TASK gives an O vacancy plus added NH near the interface between amorphous Al₂O₃ and the amorphous In₃GaZn₂O₈ beneath it (a-In₃GaZn₂O₈ side of interface 1, d = 0.4 Å) (remark: one site in one model; the glass itself may hold the carrier; the passivant doesn't stay bonded at the defect; includes a wider rearrangement of the stack; an unsure charge correction; the same calculation in HSE06 missed its lab check) a +6/+3 CTL referenced to the VBM of amorphous In₃GaZn₂O₈ of 0.20 eV.